Task: estimate the r2SCAN result for In5Sc3 [Cmmm, #65].
Answer: largest atomic moment 0.26 μB, magnetisation 0.00 T, size of the spin polarisation at Fermi level 0.00 % and lead of parallel spins over the best other order -8 meV per magnetic atom

Q: What does r2SCAN+U, with HSE06's ε∞ give for AlTi2O5 [Cmc21]?
A: The static dielectric constant is 16.0.